Calculated properties

With TPSS, we obtain for Sc2HfTl (P4/mmm) (remark: doubtful: it includes the strain energy of another functional's geometry) a ΔHf of -0.2 eV per atom. Calculations on WMo3S4Se4 (Pm, monoclinic) with DFT-LDA (remark: doubtful: it includes the strain energy of another functional's geometry) yield a ΔHf of -0.9 eV per atom. Calculations on Re2AlGaSi2 (P21/m) (2 + 2 superlattice) with SCAN (remark: doubtful: it includes the strain energy of another functional's geometry) yield a ΔHf of -0.4 eV per atom. With DFT (PBEsol), we obtain for Ga2GeTe (R-3m, rhombohedral) a ΔHf of 0.0 eV per atom. Calculations on ordered MoAs0.5P0.5 (Pmm2, orthorhombic) (SL with (m, n) = (3, 3)) with OFR2 (remark: doubtful: it includes the strain energy of another functional's geometry) yield a ΔHf of -0.5 eV per atom. Calculations on CrTi2 (I4/mmm, tetragonal) with DFT (r2SCAN) yield a ΔHf of 0.2 eV per atom. Calculations on PbLiNaGeCl6 (R3, rhombohedral) with PBEsol+D3(BJ) (remark: doubtful: it includes the strain energy of another functional's geometry) yield a ΔHf of -1.4 eV per atom. Calculations on Zn2C (Fm-3m, cubic) with hybrid DFT (HSE06) yield a ΔHf of 0.7 eV per atom. Calculations on NiMnSeS (Pmm2, orthorhombic) (SL with (m, n) = (1, 1)) with rev-vdW-DF2 yield a ΔHf of -0.5 eV per atom. With PET-OMat-S (machine-learned potential), we obtain for Rh3Ir3Pu2B4 (P6/mmm, hexagonal) (SL with (m, n) = (2, 2)) a ΔHf of -0.6 eV per atom. With DFT (r2SCAN), we obtain for NbRuBa2O6 (Fm-3m, cubic) a ΔHf of -2.7 eV per atom. With DFT (r2SCAN), we obtain for Ga2CuNi3TiHf (P3m1, trigonal) (SL with (m, n) = (1, 1)) a ΔHf of -0.5 eV per atom. Calculations on VNbC2 (P4/mmm, tetragonal) (SL with (m, n) = (1, 1)) with rMS-RPBEl yield a ΔHf of -0.5 eV per atom. Calculations on CoIrCr (P21/m, monoclinic) with DFT (r2SCAN) yield a ΔHf of 0.1 eV per atom. Calculations on In2H2SeS (P-1) (2 + 2 superlattice) with mBEEF (remark: doubtful: it includes the strain energy of another functional's geometry) yield a ΔHf of -0.4 eV per atom. Calculations on In2CaSrBaSb4 (Cm, monoclinic) (SL with (m, n) = (1, 1)) with DFT (r2SCAN) yield a ΔHf of -0.9 eV per atom. With DFT (r2SCAN), we obtain for Ga2Ir (C2/m, monoclinic) a ΔHf of -0.5 eV per atom. With SevenNet-l3i5 (machine-learned potential), we obtain for Au2PdCuPt2Ti2 (P-4m2, tetragonal) (SL with (m, n) = (1, 1)) a ΔHf of -0.6 eV per atom. Calculations on CoWTaTi (F-43m, cubic) with DFT (r2SCAN) yield a ΔHf of -0.1 eV per atom. Calculations on IrLaAs (I41md, tetragonal) with DFT (r2SCAN) yield a ΔHf of -1.2 eV per atom. With hybrid DFT (HSE06), we obtain for Ru2V5Ta5 (Pmmm, orthorhombic) (SL with (m, n) = (1, 1)) a ΔHf of -0.2 eV per atom. Calculations on NiFeGe2 (P6/mmm, hexagonal) (SL with (m, n) = (2, 2)) with PET-OMat-S (machine-learned potential) yield a ΔHf of -0.2 eV per atom. With DFT (r2SCAN), we obtain for WO3 (P63) (remark: doubtful: two programs disagree under PBEsol) a ΔHf of -2.2 eV per atom. In experiments on WO3 (P21/c), the formation enthalpy is -836.8 kJ/mol, or -2.168 eV/atom (298 K, summed from stepwise oxidation enthalpies). With r2SCAN+SOC, we obtain for W3NbTa2 (R-3m, rhombohedral) (remark: doubtful: it includes the strain energy of another functional's geometry) a ΔHf of 0.1 eV per atom. With DFT (PBEsol), we obtain for PbIn2ZnSr (I4mm, tetragonal) a ΔHf of -0.3 eV per atom. With LAK, we obtain for In2Mg4CaSrO2 (P4/mmm, tetragonal) (SL with (m, n) = (1, 1)) (remark: doubtful: it includes the strain energy of another functional's geometry) a ΔHf of -1.1 eV per atom. Calculations on rutile-type RuO2 with DFT (r2SCAN) yield a ΔHf of -1.2 eV per atom. When RuO2 (P42/mnm) is measured, the formation enthalpy is -305 kJ/mol. With hybrid DFT (HSE06), we obtain for Bi4Zn4SrBa (P4/mmm, tetragonal) (SL with (m, n) = (1, 1)) (remark: doubtful: it includes the strain energy of another functional's geometry) a ΔHf of -0.4 eV per atom. With hybrid DFT (HSE06), we obtain for LaCl2I (P21/m, monoclinic) a ΔHf of -2.4 eV per atom. Calculations on a sheet of SiS2 with r2SCAN+D3(BJ) yield a ΔHf of -0.7 eV per atom. With DFT (PBEsol), we obtain for Al2Ga2P3Sb (P3m1, trigonal) a ΔHf of -0.3 eV per atom. With SCAN+rVV10, we obtain for Ti2Fe4SiGe (P4/mmm, tetragonal) (SL with (m, n) = (1, 1)) (remark: doubtful: it includes the strain energy of another functional's geometry) a ΔHf of -0.6 eV per atom.